compound  space group  system  experiment  method  remark  result
HfSnPtS6  P3m1  Pb substituting for Sn, 1 in 4  -  r²SCANh  -  calculated widest band gap in the vicinity of the Fermi level 0.850 eV; calculated electronic gap between occupied and empty levels 0.850 eV
trigonal MgCd₂ZnSe₄  P3m1, #156  P_Se defect (next to 3 Mg and 1 Zn), sublattice concentration 1/16  -  DFT-HSE06  -  calculated widest band gap in the vicinity of the Fermi level 1.672 eV; calculated electronic gap between occupied and empty levels 0.000 eV; net spin magnetisation per cell 1 Bohr magnetons; largest local magnetic moment (spin contribution) 0.270 Bohr magnetons
cotunnite HfO₂  -  Ni_Hf defect, sublattice concentration 1/8  undoped HfO2 (phase not stated): band gap 5.68 eV  DSH  doubtful  calculated widest band gap in the vicinity of the Fermi level 3.278 eV
orthorhombic HfSnO₄  Pmmm, #47  -  -  DFT-HSE06  -  calculated widest band gap in the vicinity of the Fermi level 3.788 eV; calculated electronic gap between occupied and empty levels 3.788 eV
orthorhombic ordered In₀.₂₅Ga₀.₇₅P  Amm2, #38  Cd_In defect, sublattice concentration 1/4  -  DFT-HSE06  -  calculated widest band gap in the vicinity of the Fermi level 1.657 eV; calculated electronic gap between occupied and empty levels 0.000 eV
YSc7N8  Fm-3m  neutral Sc vacancy (site 1 of 2), 32-atom cell  -  DFT-r2SCAN  doubtful: the moment doesn't fit the electron count, so bands are partly filled on this k-mesh  calculated widest band gap in the vicinity of the Fermi level 0.324 eV; calculated electronic gap between occupied and empty levels 0.000 eV
chalcopyrite AgInSe₂  I4̄2d, #122  Sc_Ag defect, sublattice concentration 1/10  undoped AgInSe2 (chalcopyrite, I-42d): band gap 1.2 eV (298 K)  DFT-HSE06  doubtful: a hybrid seldom loses a moment, so this one has probably kept a false state from its start  calculated widest band gap in the vicinity of the Fermi level 0.784 eV; net spin magnetisation per cell 0.000 Bohr magnetons; largest local magnetic moment (spin contribution) 0.000 Bohr magnetons
monoclinic FeAsO4  P21/c  Ti substituting for Fe, 1 in 8  -  HSEsol  not the ground state  calculated widest band gap in the vicinity of the Fermi level 2.621 eV; calculated electronic gap between occupied and empty levels 0.190 eV; net spin magnetisation per cell 34 Bohr magnetons; largest local magnetic moment (spin contribution) 4.084 Bohr magnetons
chalcopyrite ZnGeP2  I-42d  Ag substituting for Ge, 1 in 8  undoped ZnGeP2 (chalcopyrite, I-42d): band gap 2.2 eV (298 K)  DFT-HSE06  doubtful: the moment doesn't fit the electron count, so bands are partly filled on this k-mesh  calculated widest band gap in the vicinity of the Fermi level 1.149 eV; calculated electronic gap between occupied and empty levels 0.000 eV; net spin magnetisation per cell 0.750 Bohr magnetons; largest local magnetic moment (spin contribution) 0.083 Bohr magnetons
rhombohedral Sc₃AlO₆  R3̄, #148  Br_O defect (site 2 of 2), sublattice concentration 1/24  -  DFT-HSE06  -  calculated widest band gap in the vicinity of the Fermi level 4.515 eV; calculated electronic gap between occupied and empty levels 1.221 eV; net spin magnetisation per cell 1 Bohr magnetons; largest local magnetic moment (spin contribution) 0.231 Bohr magnetons
orthorhombic SrHfO₃  Cmcm, #63  -  SrHfO3 (cubic perovskite, Pm-3m): band gap 6.1 eV  DFT-HSE06  -  calculated widest band gap in the vicinity of the Fermi level 5.596 eV; calculated electronic gap between occupied and empty levels 5.596 eV
stannite Cu₂CdGeSe₄  -  -  band gap 1.29 eV (α, stannite type)  r²SCAN+rVV10  -  calculated widest band gap in the vicinity of the Fermi level 0.211 eV; calculated electronic gap between occupied and empty levels 0.168 eV